Calculated properties

Formula, Symmetry, Theory, Remark, E_f [eV per atom]
Mg3Zn2S3Se2, R3m, hybrid DFT (HSE06), doubtful: it includes the strain energy of another functional's geometry, -1.3